Within RPBE, a N3≡Ga• dangling bond near the SiO2/GaN polar-face interfaces (0.7 Å into the GaN from interface 1, the Ga face, (0001), of GaN against SiO2, total charge 0, reaction: among the atoms of Ga-H + HCl, a step that breaks Ga-H and O-H and forms Ga-Cl and H-H) (remark: one path at one site in one model; not checked against measurements) is found to have an initial-state energy relative to the isolated neutral passivated site and gas-phase HCl of 0.42 eV and a relative energy of the final state (zero = neutral passivated site alone + HCl gas) of 0.34 eV. an unsaturated As bond with As, Ga and In back-bonds, one each, near the interface of Al2O3 on As-terminated In0.5Ga0.5As(001) (1.3 Å into the In0.5Ga0.5As from interface 1, the upper As-terminated (001) face of In0.5Ga0.5As against Al2O3, total charge 0, reaction: among the atoms of As-H + HCl, a step that breaks As-H and As-H and forms H-H) was studied in RPBE (remark: one path at one site in one model; not checked against measurements), where its initial-state energy relative to the isolated neutral passivated site and gas-phase HCl equals 0.10 eV and its relative energy of the final state (zero = neutral passivated site alone + HCl gas) equals 0.69 eV.